Simulation summary

tetragonal RbCu4Bi3 (P4/mmm, #123) by SevenNet-l3i5 (machine-learned potential) -> bulk modulus 30 GPa
monoclinic MnRuBr6 (C2/m, #12) by r2SCAN+rVV10 -> density of states within about 0.2 eV of the Fermi level 0.332 states/eV per atom, spin polarisation near the Fermi level -9.56 %, largest spin moment on one atom 4.416 μB
hexagonal Ti3Cu4SiGe (P-62c, #190) by PBEsol -> volume 13.6 Å³/atom
monoclinic N (C2/m, #12), at 1.5 GPa by HLE16 (remark: doubtful) -> hole mass (harmonic mean over directions) 5.318 m_e
Nb2MoReSe8 (P3m1), on the lattice of Nb2MoReS8 by LDA -> density of states within about 0.4 eV of the Fermi level 0.571 states/eV per atom, spin polarisation near the Fermi level 1.11 %, largest spin moment on one atom 0.099 μB
cubic Pd7Tl (Fm-3m, #225) by PET-MAD-S 1.6 (machine-learned potential) -> bulk modulus 152 GPa
tetragonal Tl2NaSbO4 (I-4, #82) by B1WC -> theoretical band gap 3.05 eV
Y3SiC (Pm-3m) by PBEsol -> density of states within about 0.2 eV of the Fermi level 0.409 states/eV per atom
orthorhombic Pt5Ag3 (Amm2, #38) by r²SCAN -> density of states within about 0.2 eV of the Fermi level 0.755 states/eV per atom
Ti3Fe8Al (P3m1) by MACE-MPA-0 (machine-learned potential) -> elastic constant C44 59.36 GPa, Poisson's ratio (Hill average) 0.258, longitudinal speed of sound in a polycrystal 5.562 km/s, transverse speed of sound in a polycrystal 3.178 km/s, elastic Debye temperature 451.7 K
monoclinic TiSi2O6 (C2, #5), +5.4% [001]/[010] shear strain by GW (G₀W₀@PBEsol) -> theoretical smallest direct gap 7.320 eV
monoclinic Cs2KHS2O8 (C2/m, #12) by MACE-MPA-0 (machine-learned potential) -> bulk modulus 20 GPa
monoclinic La3AgO6 (P2/m, #10), in the unit cell of La3CuO6 by vdW-DF2 -> theoretical smallest direct gap 0.916 eV
hexagonal Fe6AlGe2 (P-62m, #189) by HSE06 (remark: doubtful: it relaxed to a cell whose proportions differ from the given one's by over 8%) -> volume 13.2 Å³/atom
FrCrF6 (R-3m), spins ferromagnetic by r²SCAN -> lattice constant a 7.936 Å, lattice constant c 7.917 Å, density 4.488 g/cm³, mean distance to the nearest neighbour 1.951 Å
monoclinic C5H4F2OS2 (C2/c, #15), under biaxial strain of +0.5% in the (100) plane by r2SCAN+rVV10 -> energy relative to the unstrained cell 0.081 meV/atom, mean in-plane stress, positive in tension 0.164 GPa